Formula; Space group; Theory; Remark; Mixing energy relative to BaVN₃ and BaTaN₃ in the Cmcm structure [meV/atom]
barium tantalum vanadium nitride Ba₂TaVN₆; #38; HSE12s; doubtful: the cell and its end members may not have kept one structure; 14.60